Computed values

| Formula | Method | Interfacial energy σ [J m⁻²] |
|---|---|---|
| MoAl5 on α-Ga2O3(0001) | r²SCAN | -3.74 |